DFT results

formula  space group  theory  E_f [eV/atom]  measured
Ba6Ca7H26  C2/m  DFT-r2SCAN  -0.57  -
La11O36V12  P1  DFT-r2SCAN  -3.25  -
CsFeNa2O3  Cmcm  r2SCAN+U  -1.65  -
F6MgNi2  P42/mnm  r2SCAN+U  -2.82  -
Al2HgS4  Fd-3m  DFT-r2SCAN  -0.97  -
PtO  P42/mmc  r2SCAN+rVV10  -0.42  formation enthalpy -71.2 kJ/mol (298 K)
CLa4S3  P2/c  r2SCAN+rVV10  -1.94  -
AlScZn  P63/mmc  DFT-r2SCAN  -0.47  -
BMnO3  C2/c  r2SCAN+U  -2.35  -
B2 MnNi  Pm-3m  DFT-r2SCAN  -0.29  -
Ni6Y3Zn5  Immm  DFT-r2SCAN  -0.38  -
double perovskite O6Sr2TeZn  I4/m  DFT-r2SCAN  -2.23  -
ordered ZnSe0.875S0.125  F-43m  r2SCAN+rVV10  -0.84  -
Ba2Rh3Sn5  Ibam  DFT-r2SCAN  -0.62  -
Ca3N3V  Cmcm  DFT-r2SCAN  -1.26  -
double perovskite Ca2NiO6Os  -  r2SCANh  -2.13  -